orthorhombic perovskite CaKF$_{3}$
functional: DFT-r2SCAN
modulus of elasticity in shear: 24.2 GPa
Young modulus: 62.9 GPa
Poisson's ratio (μ): 0.30
calculated density: 2.73 g/cm^3
bulk modulus of elasticity: 52.8 GPa
universal anisotropy index A^U: 0.30
experiment: CaKF3 (Pnma): density 2.67 g/cm³ (single crystal, laser host, lightly Yb-doped)